DFT results

When the reaction Si3H8* → SiH3SiH2* + SiH3* on Si-terminated NbSi2(10-12) precovered with 7.8 CH3 per nm² (1.53 nm² cell) is calculated with harmonic transition-state theory on RPBE//rev-vdW-DF2 (remark: the saddle has no imaginary mode on a rigid slab; the surface itself rearranges; the layer rearranges into a higher form than its reference, and a lower one may exist; may include a further rebuilding of the surface; further bonds break past the saddle), the log10(s$_{r}$) at 300 °C, with s$_{r}$ the reactive sticking coefficient without blocking by the layer is -26.3.
We ran harmonic transition-state theory on r2SCAN+rVV10//rev-vdW-DF2 on the reaction (CH3)2NNH2* → N(CH3)2* + NH2* on Ru(0001) precovered with 1.9 (MeCp) per nm² (periodic surface cell of 1.59 square nanometres) (remark: the same calculation in rev-vdW-DF2 missed its lab check on clean surfaces' barriers; any barrier to entering the layer is left out; may be too fast, as any rise to the separated fragments isn't counted) and found that its log10(s$_{r}$) at 300 °C, with s$_{r}$ the reactive sticking coefficient without blocking by the layer is 0.0.
When the elementary step HCOOH(ad) → COOH(ad) + H(ad) on acac-modified Rh(111) (ligand density 1.3 nm⁻²) (1.57 nm² cell, acac: acetylacetonate) is calculated with harmonic transition-state theory on optB88-vdW//rev-vdW-DF2 (remark: the same calculation in rev-vdW-DF2 missed its lab check on clean surfaces' barriers; any barrier to entering the layer is left out), the log10(s$_{r}$) at 300 °C, with s$_{r}$ the reactive sticking coefficient without blocking by the layer is -0.9.
When N$_{2}$H$_{4}$* decomposition to 2 NH$_{2}$* on the (211) surface of iridium already carrying 1.6 cyclopentadienyl (Cp) groups per square nanometer (periodic surface cell of 1.82 square nanometres) is calculated with harmonic transition-state theory on optB88-vdW//rev-vdW-DF2 (remark: the same calculation in rev-vdW-DF2 missed its lab check on clean surfaces' barriers; any barrier to entering the layer is left out), the log10(s$_{r}$) at 300 °C, with s$_{r}$ the reactive sticking coefficient without blocking by the layer is 0.0.
When the reaction HCOOH* → HCOO* + H* on Mo(321) precovered with 9.0 CO per nm² (1.11 nm² cell) is calculated with harmonic transition-state theory on RPBE//rev-vdW-DF2 (remark: the layer has a lower arrangement that the search missed; the search may have missed a lower arrangement of the layer; any barrier to entering the layer is left out), the log10(s$_{r}$) at 300 °C, with s$_{r}$ the reactive sticking coefficient without blocking by the layer is -12.6.
When the reaction SiHCl$_{3}$* → SiCl$_{3}$* + H* on Ni-terminated δ-Ni$_{2}$Si(100) (b < a < c) with 22.9 Ni per nm² preadsorbed (periodic surface cell of 1.05 square nanometres) is calculated with harmonic transition-state theory on rev-vdW-DF2 (remark: this method missed its lab check on clean surfaces' barriers; the saddle is mainly another motion than the bond's breaking; may be too fast, as any rise to the separated fragments isn't counted), the common logarithm of the reaction probability per molecule striking the surface from the gas at 300 °C is 0.0.
When the reaction Co(tmeda)Cl2* → Co(tmeda)Cl* + Cl* on Co(0001) (tmeda: tetramethylethylenediamine) is calculated with harmonic transition-state theory on RPBE//rev-vdW-DF2 (remark: the path may not begin at the reactant's pose; it probably has a faster way to split; no saddle was found on the path; further bonds break past the saddle), the common logarithm of the reaction probability per molecule striking the surface from the gas at 300 °C is -1.4.
When the reaction AlH3(N(CH3)3)* → AlH2(N(CH3)3)* + H* on Al/Ni-terminated NiAl(110) precovered with 3.0 (EtCp) per nm² (periodic surface cell of 1.64 square nanometres) is calculated with harmonic transition-state theory on optB88-vdW//rev-vdW-DF2 (remark: the same calculation in rev-vdW-DF2 missed its lab check on clean surfaces' barriers; any barrier to entering the layer is left out; may be too fast, as any rise to the separated fragments isn't counted), the log10(s$_{r}$) at 300 °C, with s$_{r}$ the reactive sticking coefficient without blocking by the layer is 0.0.
We ran harmonic transition-state theory on optB88-vdW//rev-vdW-DF2 on the reaction Ti(CH3CH(CH3)O)4* → Ti(CH3CH(CH3)O)3(CH3C(CH3)O)* + H* on Si-terminated C54-TiSi2(111) precovered with 7.7 CH3 per nm² (periodic surface cell of 1.82 square nanometres) (remark: the same calculation in rev-vdW-DF2 missed its lab check on clean surfaces' barriers; the surface itself rearranges; a lower path may have been missed; may be too fast, as any rise to the separated fragments isn't counted) and found that its log10(s$_{r}$) at 300 °C, with s$_{r}$ the reactive sticking coefficient without blocking by the layer is -13.9.
We ran harmonic transition-state theory on optB88-vdW//rev-vdW-DF2 on MoI$_{4}$* dissociation into MoI$_{3}$* and I* on Si-terminated Mo$_{3}$Si(110) with 7.4 preadsorbed Cl atoms per nm² (periodic surface cell of 1.35 square nanometres) (remark: the same calculation in rev-vdW-DF2 missed its lab check on clean surfaces' barriers; the layer rearranges into a higher form than its reference, and a lower one may exist; any barrier to entering the layer is left out; may be too fast, as any rise to the separated fragments isn't counted) and found that its log10(s$_{r}$) at 300 °C, with s$_{r}$ the reactive sticking coefficient without blocking by the layer is 0.0.
We ran harmonic transition-state theory on RPBE//rev-vdW-DF2 on the reaction Si3H8* → SiH3SiH2* + SiH3* on Si-terminated MnP-type RhSi(011) (axes b < a < c) precovered with 10.1 F per nm² (periodic surface cell of 1.58 square nanometres) (remark: the layer has a lower arrangement that the search missed; the surface itself rearranges; counts from the reactant's rearranged layer; the top may be too high, as its layer is in a higher form than the reactant's; may include a further rebuilding of the surface; only an estimate, as no saddle converged) and found that its log10(s$_{r}$) at 300 °C, with s$_{r}$ the reactive sticking coefficient without blocking by the layer is -23.4.
When the reaction AlH(CH3)2* → AlH(CH3)* + CH3* on Al-terminated Al3Ta(110) precovered with 5.7 I per nm² (1.4 nm² cell) is calculated with harmonic transition-state theory on r2SCAN+rVV10//rev-vdW-DF2 (remark: the same calculation in rev-vdW-DF2 missed its lab check on clean surfaces' barriers; the layer rearranges into a higher form than its reference, and a lower one may exist; any barrier to entering the layer is left out; only an estimate, as no saddle converged; further bonds break past the saddle), the log10(s$_{r}$) at 300 °C, with s$_{r}$ the reactive sticking coefficient without blocking by the layer is 0.0.
When the reaction NiCp2* → Ni(cyclo[CCHCHCHCH])(Cp)* + H* on Ni/Si-terminated NiSi(111) precovered with 7.8 Ni per nm² (periodic surface cell of 1.54 square nanometres) is calculated with harmonic transition-state theory on optB88-vdW//rev-vdW-DF2 (remark: the same calculation in rev-vdW-DF2 missed its lab check on clean surfaces' barriers; the barrier may be far too high, as the path may not begin at the reactant's lowest pose; may be too fast, as any rise to the separated fragments isn't counted), the common logarithm of the reaction probability per molecule striking the surface from the gas at 300 °C is 0.0.
When the reaction SiH2I2* → SiHI2* + H* on Co/Si-terminated CoSi(100) precovered with 8.5 Cl per nm² (1.17 nm² cell) is calculated with harmonic transition-state theory on r2SCAN+rVV10//rev-vdW-DF2 (remark: the same calculation in rev-vdW-DF2 missed its lab check on clean surfaces' barriers; the layer rearranges into a higher form than its reference, and a lower one may exist; the slab's lower magnetic state isn't used), the log10(s$_{r}$) at 300 °C, with s$_{r}$ the reactive sticking coefficient without blocking by the layer is -14.8.
We ran harmonic transition-state theory on optB88-vdW//rev-vdW-DF2 on the reaction Si3H8* → SiH3SiH2SiH2* + H* on Si-terminated TaSi2(10-12) precovered with 3.9 N(CH3)2 per nm² (1.53 nm² cell) (remark: the same calculation in rev-vdW-DF2 missed its lab check on clean surfaces' barriers; the surface itself rearranges; the layer rearranges into a higher form than its reference, and a lower one may exist; any barrier to entering the layer is left out) and found that its log10(s$_{r}$) at 300 °C, with s$_{r}$ the reactive sticking coefficient without blocking by the layer is -8.9.
We ran harmonic transition-state theory on optB88-vdW//rev-vdW-DF2 on the reaction Co(CO)$_{3}$(NO)* → Co(CO)$_{2}$(NO)* + CO* on the Al/Co termination of CoAl(110) precovered by CH$_{3}$CH(CH$_{2}$)CH$_{3}$ at 2.2 per nm² (periodic surface cell of 0.91 square nanometres) (remark: the same calculation in rev-vdW-DF2 missed its lab check on clean surfaces' barriers; any barrier to entering the layer is left out; the saddle is mainly another motion than the bond's breaking; may be too fast, as any rise to the separated fragments isn't counted) and found that its log10(s$_{r}$) at 300 °C, with s$_{r}$ the reactive sticking coefficient without blocking by the layer is 0.0.
We ran harmonic transition-state theory on optB88-vdW//rev-vdW-DF2 on the reaction SiH3N(CH3)2* → SiH2N(CH3)2* + H* on Si-terminated PtSi(011) (axes b < a < c) precovered with 3.8 N(CH3)2 per nm² (periodic surface cell of 1.58 square nanometres) (remark: the same calculation in rev-vdW-DF2 missed its lab check on clean surfaces' barriers; any barrier to entering the layer is left out; may be too fast, as any rise to the separated fragments isn't counted) and found that its log10(s$_{r}$) at 300 °C, with s$_{r}$ the reactive sticking coefficient without blocking by the layer is -5.6.
We ran harmonic transition-state theory on optB88-vdW//rev-vdW-DF2 on Si$_{2}$H$_{6}$(ads) → SiH$_{3}$SiH$_{2}$(ads) + H(ads) on Si-terminated NiSi$_{2}$(111), CO-precovered at 7.8 nm⁻² (periodic surface cell of 1.15 square nanometres) (remark: the same calculation in rev-vdW-DF2 missed its lab check on clean surfaces' barriers; the layer has a lower arrangement that the search missed; the surface itself rearranges; counts from the reactant's rearranged layer; the top may be too high, as its layer is in a higher form than the reactant's; the layer is metastable; any barrier to entering the layer is left out; only an estimate, as no saddle converged) and found that its log10(s$_{r}$) at 300 °C, with s$_{r}$ the reactive sticking coefficient without blocking by the layer is -3.1.
We ran harmonic transition-state theory on r2SCAN+rVV10//rev-vdW-DF2 on IrCl(CO)$_{3}$* scission to Ir(CO)$_{3}$* + Cl* on Si-terminated IrSi (011) (axis convention b < a < c) precovered by 10.2 H nm⁻² (periodic surface cell of 1.57 square nanometres) (remark: the same calculation in rev-vdW-DF2 missed its lab check on clean surfaces' barriers; the layer rearranges into a higher form than its reference, and a lower one may exist; any barrier to entering the layer is left out; may be too fast, as any rise to the separated fragments isn't counted) and found that its log10(s$_{r}$) at 300 °C, with s$_{r}$ the reactive sticking coefficient without blocking by the layer is 0.0.
When the reaction Cu(hfac)(cod)* → Cu(hfac)* + cod* on Al-terminated θ-CuAl2(001) precovered with 21.9 Cu per nm² (1.83 nm² cell, cod: 1,5-cyclooctadiene, hfac: hexafluoroacetylacetonate) is calculated with harmonic transition-state theory on RPBE//rev-vdW-DF2 (remark: the barrier may be far too high, as the path may not begin at the reactant's lowest pose; counts from the reactant's rearranged layer; the top may be too high, as its layer is in a higher form than the reactant's; the layer is metastable; only an estimate, as no saddle converged; may be too fast, as any rise to the separated fragments isn't counted), the common logarithm of the reaction probability per molecule striking the surface from the gas at 300 °C is -11.1.